Computed values

Calculations on ZnSe (F-43m) with I on 3.12% of the Se sites (6.9×10²⁰ cm⁻³) (periodic array of neutral dopants, at the undoped r2SCAN lattice, no spin-orbit coupling) with r2SCAN (remark: the same calculation in HSE06 missed its lab check) yield a theoretical host band gap change from the same number of free electrons alone (jellium countercharge, no dopant atoms) of -0.016 eV.